Crystal, Symmetry, Case, Method, Remark, Result
one Pb atom on a free-standing pristine ZrS2 monolayer with the octahedral 1T structure, -, -, RPBE on r²SCAN+rVV10 geometries, the same calculation in r2SCAN+rVV10 missed its lab check; may not be converged, "adsorption energy at the most stable site, relative to the isolated atom (positive = bound) 1.99 eV; energy at the top of the pass-through barrier, relative to the atom far from the sheet 2.28 eV"
one N atom on free-standing pristine monolayer 1H-WS2, -, -, RPBE-D3(0) on r²SCAN+rVV10 geometries, barely checked against measurements; a lower state that displaces an atom of the sheet isn't counted, "Eb (most stable site, vs. free atom, positive when bound) 0.88 eV; energy relative to ½ N2 (at its deepest site) 4.15 eV"
one Al atom on free-standing pristine monolayer 1H-NbS2, -, -, r²SCAN+rVV10 on rev-vdW-DF2 geometries, "this method missed its lab check; noisy, as this method makes the sheet falsely magnetic", "adsorption energy at the most stable site, relative to the isolated atom (positive = bound) 3.76 eV; energy at the top of the pass-through barrier, relative to the atom far from the sheet -0.60 eV"
"Ga single atom + V_Se(top) + V_Se(bottom), same column, in free-standing 1H-WSe2 monolayer", -, -, rev-vdW-DF2 on r²SCAN+rVV10 geometries, the same calculation in r2SCAN+rVV10 missed its lab check, "adsorption energy at the most stable site, relative to the isolated atom (positive = bound) 2.11 eV; energy at the top of the pass-through barrier, relative to the atom far from the sheet 0.39 eV; lowest-energy-site energy with respect to an adatom on the pristine monolayer -1.35 eV; ETS for penetration vs. adatom on the pristine sheet 1.15 eV"
copper dialuminide, "I4/mcm, no. 140", "O–O interstitial–interstitial complex, θ phase structure, 96-site supercell", RPBE on rescaled r²SCAN geometries, not checked against measurements, E_bind for the most energetically favourable geometry found (positive if bound) 0.382 eV
one Pt atom on free-standing graphene with a six-atom hole (one ring) whose 6 rim atoms are replaced by O, -, -, HSE06+rVV10 on r²SCAN+rVV10 geometries, the same calculation in r2SCAN+rVV10 missed its lab check, "adsorption energy at the most stable site, relative to the isolated atom (positive = bound) 2.34 eV; energy at the top of the pass-through barrier, relative to the atom far from the sheet -0.14 eV; lowest-energy-site energy with respect to an adatom on the pristine monolayer -0.74 eV; ETS for penetration vs. adatom on the pristine sheet 1.46 eV"
lone Cr atom on a substrate-free h-BN monolayer with a four-atom hole left by taking out one B and its three nearest neighbours, -, -, HSE06+rVV10 on r²SCAN+rVV10 geometries, the same calculation in r2SCAN+rVV10 missed its lab check, "adsorption energy at the most stable site, relative to the isolated atom (positive = bound) 1.33 eV; lowest-energy-site energy with respect to an adatom on the pristine monolayer -1.14 eV"
Cr single atom on free-standing graphene with a V_C defect whose 3 nearest-neighbour atoms are substituted by N, -, -, rev-vdW-DF2 on r²SCAN+rVV10 geometries, the same calculation in r2SCAN+rVV10 missed its lab check, "adsorption energy at the most stable site, relative to the isolated atom (positive = bound) 3.94 eV; lowest-energy-site energy with respect to an adatom on the pristine monolayer -3.53 eV"
single Mg adatom on free-standing monolayer h-BN with a six-atom ring vacancy, -, -, RPBE on r²SCAN+rVV10 geometries, the same calculation in r2SCAN+rVV10 missed its lab check, "adsorption energy at the most stable site, relative to the isolated atom (positive = bound) 3.25 eV; lowest-energy-site energy with respect to an adatom on the pristine monolayer -3.30 eV"
"one Ru atom on a suspended 1H-MoS2 monolayer having a single upper-face S vacancy, with 4% biaxial tensile strain", -, -, RPBE on r²SCAN+rVV10 geometries, the same calculation in r2SCAN+rVV10 missed its lab check, "adsorption energy at the most stable site, relative to the isolated atom (positive = bound) 4.25 eV; energy at the top of the pass-through barrier, relative to the atom far from the sheet -1.80 eV; lowest-energy-site energy with respect to an adatom on the pristine monolayer -1.78 eV; ETS for penetration vs. adatom on the pristine sheet 0.67 eV"
"Bi adatom on free-standing 1H-MoSe2 monolayer with a MoSe_3 vacancy cut from the upper face, one Mo removed with three of its Se neighbours", -, -, r²SCAN+rVV10, this method missed its lab check, "adsorption energy at the most stable site, relative to the isolated atom (positive = bound) 2.54 eV; energy at the top of the pass-through barrier, relative to the atom far from the sheet -1.19 eV; adsorption energy at the most stable site relative to bulk Bi, negative if more stable than the bulk 0.01 eV; transition-state energy for passing through the sheet, relative to bulk Bi 1.36 eV; lowest-energy-site energy with respect to an adatom on the pristine monolayer -2.21 eV; ETS for penetration vs. adatom on the pristine sheet -0.86 eV"
one Li atom on substrate-free monolayer 1H-WSe2 with an isolated O_Se point defect in the top Se sublayer, -, -, HSE06+rVV10 on r²SCAN+rVV10 geometries, the same calculation in r2SCAN+rVV10 missed its lab check, "adsorption energy at the most stable site, relative to the isolated atom (positive = bound) 1.70 eV; energy at the top of the pass-through barrier, relative to the atom far from the sheet 2.13 eV; lowest-energy-site energy with respect to an adatom on the pristine monolayer -0.52 eV; ETS for penetration vs. adatom on the pristine sheet 3.31 eV"
"Cd single atom on pristine 2D hexagonal bilayer SiO2, free-standing", -, -, HSE06+rVV10 on r²SCAN+rVV10 geometries, the same calculation in r2SCAN+rVV10 missed its lab check, "adsorption energy at the most stable site, relative to the isolated atom (positive = bound) 0.14 eV; energy at the top of the pass-through barrier, relative to the atom far from the sheet 1.47 eV"
copper, "Fm-3m, no. 225", "interstitial-interstitial H–N complex, 108-site supercell, 5.07 Å apart, sharing no host neighbours, H beside 6 Cu, N beside 6 Cu", PBEsol on rescaled r²SCAN geometries, not checked against measurements, Eb (positive if bound) -0.004 eV
Al, Fm-3m, "Mo-O pair (Mo on Al's site and interstitial O), 108-site supercell", RPBE on rescaled r²SCAN geometries, "not checked against measurements; takes r2SCAN's k-mesh correction, which is too large for this functional; may not be converged with the k-mesh", E_bind for the most energetically favourable geometry found (positive if bound) 0.089 eV
one Nb atom on defect-free freestanding single-layer InSe, -, -, RPBE on r²SCAN+rVV10 geometries, the same calculation in r2SCAN+rVV10 missed its lab check; a lower state that displaces an atom of the sheet isn't counted, "adsorption energy at the most stable site, relative to the isolated atom (positive = bound) 3.07 eV"
single Rh atom on free-standing graphene with a double vacancy in its 555-777 reconstruction, -, -, RPBE on r²SCAN+rVV10 geometries, the same calculation in r2SCAN+rVV10 missed its lab check, "adsorption energy at the most stable site, relative to the isolated atom (positive = bound) 2.34 eV; energy at the top of the pass-through barrier, relative to the atom far from the sheet 1.33 eV; lowest-energy-site energy with respect to an adatom on the pristine monolayer -1.43 eV; ETS for penetration vs. adatom on the pristine sheet 2.23 eV"
"1H-WS2 monolayer, free-standing, with one top-side S point vacancy and one K atom", -, -, RPBE on r²SCAN+rVV10 geometries, the same calculation in r2SCAN+rVV10 missed its lab check, "adsorption energy at the most stable site, relative to the isolated atom (positive = bound) 1.91 eV; energy at the top of the pass-through barrier, relative to the atom far from the sheet 9.48 eV; lowest-energy-site energy with respect to an adatom on the pristine monolayer -1.17 eV; ETS for penetration vs. adatom on the pristine sheet 10.23 eV"
"Al single atom + V_Se(top) + V_Se(bottom), same column, in free-standing 1H-MoSe2 monolayer", -, -, HSE06+rVV10 on r²SCAN+rVV10 geometries, the same calculation in r2SCAN+rVV10 missed its lab check, "adsorption energy at the most stable site, relative to the isolated atom (positive = bound) 2.95 eV; energy at the top of the pass-through barrier, relative to the atom far from the sheet -1.45 eV; lowest-energy-site energy with respect to an adatom on the pristine monolayer -1.46 eV; ETS for penetration vs. adatom on the pristine sheet 0.03 eV"
"Hf single atom + V_S(top) + V_S(bottom), same column, in free-standing 1H-WS2 monolayer", -, -, HSE06+rVV10 on r²SCAN+rVV10 geometries, the same calculation in r2SCAN+rVV10 missed its lab check, "adsorption energy at the most stable site, relative to the isolated atom (positive = bound) 6.10 eV; energy at the top of the pass-through barrier, relative to the atom far from the sheet -0.81 eV; lowest-energy-site energy with respect to an adatom on the pristine monolayer -4.11 eV; ETS for penetration vs. adatom on the pristine sheet 1.18 eV"
single Ni atom on freestanding monolayer 1H-MoS2 with a top-and-bottom S pair both substituted by O, -, -, HSE06+rVV10 on r²SCAN+rVV10 geometries, the same calculation in r2SCAN+rVV10 missed its lab check; a site away from the opening is lower, "adsorption energy at the most stable site, relative to the isolated atom (positive = bound) 1.81 eV; lowest-energy-site energy with respect to an adatom on the pristine monolayer 0.50 eV"
one K atom on a free-standing pristine HfS2 monolayer with the octahedral 1T structure, -, -, RPBE on r²SCAN+rVV10 geometries, the same calculation in r2SCAN+rVV10 missed its lab check, "adsorption energy at the most stable site, relative to the isolated atom (positive = bound) 2.34 eV"
Ir, Fm-3m, "Al-C pair (Al on Ir's site and interstitial C), 108-site supercell, 4.33 Å apart, sharing 1 host neighbour, C beside 6 Ir", RPBE on rescaled r²SCAN geometries, "not checked against measurements; the interaction reaches far, so further shells and periodic images may matter", Eb (positive if bound) 0.066 eV
"single Sb atom on unsupported graphene with a six-carbon pore, one hexagon in size, whose 6 pore-edge atoms are substituted by O", -, -, HSE06+rVV10 on r²SCAN+rVV10 geometries, the same calculation in r2SCAN+rVV10 missed its lab check, "adsorption energy at the most stable site, relative to the isolated atom (positive = bound) 0.21 eV; energy at the top of the pass-through barrier, relative to the atom far from the sheet 1.33 eV; lowest-energy-site energy with respect to an adatom on the pristine monolayer -0.02 eV; ETS for penetration vs. adatom on the pristine sheet 1.53 eV"
one Fe atom on free-standing graphene with a divacancy whose 4 rim atoms are replaced by O, -, -, r²SCAN+rVV10, this method missed its lab check; a lower state that displaces an atom of the sheet isn't counted, "adsorption energy at the most stable site, relative to the isolated atom (positive = bound) 1.87 eV; adsorption energy at the most stable site relative to bulk Fe, negative if more stable than the bulk 3.02 eV; lowest-energy-site energy with respect to an adatom on the pristine monolayer -1.21 eV"
single Rh atom on freestanding GaSe monolayer with one Se vacancy in the top Se layer, -, -, RPBE on r²SCAN+rVV10 geometries, the same calculation in r2SCAN+rVV10 missed its lab check, "adsorption energy at the most stable site, relative to the isolated atom (positive = bound) 5.62 eV; energy at the top of the pass-through barrier, relative to the atom far from the sheet -2.19 eV; lowest-energy-site energy with respect to an adatom on the pristine monolayer -3.41 eV; ETS for penetration vs. adatom on the pristine sheet 0.02 eV"
one Bi atom on free-standing monolayer 1H-WS2 with a vacancy of one W and all its six S neighbours, -, -, RPBE on r²SCAN+rVV10 geometries, the same calculation in r2SCAN+rVV10 missed its lab check; the empty opening is metastable, "adsorption energy at the most stable site, relative to the isolated atom (positive = bound) 5.76 eV; lowest-energy-site energy with respect to an adatom on the pristine monolayer -5.84 eV"
"lone tantalum atom on a free-standing one-layer 1T-SnS2 membrane with two S vacancies, one in each face and as near each other as possible", -, -, r²SCAN+rVV10, this method missed its lab check; a lower state that displaces an atom of the sheet isn't counted, "adsorption energy at the most stable site, relative to the isolated atom (positive = bound) 7.88 eV; adsorption energy at the most stable site relative to bulk Ta, negative if more stable than the bulk 0.43 eV; lowest-energy-site energy with respect to an adatom on the pristine monolayer -0.82 eV"
"lone tungsten atom on a free-standing one-layer 1T-SnS2 membrane with two S vacancies, one in each face and as near each other as possible", -, -, rev-vdW-DF2 on r²SCAN+rVV10 geometries, the same calculation in r2SCAN+rVV10 missed its lab check; a lower state that displaces an atom of the sheet isn't counted, "adsorption energy at the most stable site, relative to the isolated atom (positive = bound) 7.15 eV; lowest-energy-site energy with respect to an adatom on the pristine monolayer -0.74 eV"
one Sb atom on substrate-free monolayer 1H-WSe2 with one vacant W site, -, -, rev-vdW-DF2 on r²SCAN+rVV10 geometries, the same calculation in r2SCAN+rVV10 missed its lab check, "adsorption energy at the most stable site, relative to the isolated atom (positive = bound) 3.58 eV; energy at the top of the pass-through barrier, relative to the atom far from the sheet -1.15 eV; lowest-energy-site energy with respect to an adatom on the pristine monolayer -3.29 eV; ETS for penetration vs. adatom on the pristine sheet -0.85 eV"
"lone silver atom on a free-standing one-layer 1T-TiS2 membrane with two S vacancies, one in each face and as near each other as possible", -, -, RPBE on r²SCAN+rVV10 geometries, the same calculation in r2SCAN+rVV10 missed its lab check; the empty opening is metastable, "adsorption energy at the most stable site, relative to the isolated atom (positive = bound) 1.42 eV; energy at the top of the pass-through barrier, relative to the atom far from the sheet -0.16 eV; lowest-energy-site energy with respect to an adatom on the pristine monolayer -0.12 eV; ETS for penetration vs. adatom on the pristine sheet 1.14 eV"
"single Ir atom on free-standing graphene with a mono-H-terminated divacancy (4 rim atoms, one H each)", -, -, rev-vdW-DF2 on r²SCAN+rVV10 geometries, the same calculation in r2SCAN+rVV10 missed its lab check; a lower state that displaces an atom of the sheet isn't counted, "adsorption energy at the most stable site, relative to the isolated atom (positive = bound) 4.27 eV; lowest-energy-site energy with respect to an adatom on the pristine monolayer -2.76 eV"